First-principles data

* pristine surface of amorphous InGaZnO4, N atom (in C6H18N3Si; bonded to 2 C and Si, and to Zn of the surface) of reacted SiH(NMe2)3 (split into C6H18N3Si (on O and Zn) and H (on Ga)), θ = 0.86 nm⁻²: HSE06 ΔSCF on r2SCAN+rVV10 geometries (remark: its lab check passed, but had no case like this; one small patch, and a learned potential made the glass; other products may be lower) N 1s binding energy (referenced to the vacuum level of the adsorbate-free surface, calibrated to one measured line) 405.38 eV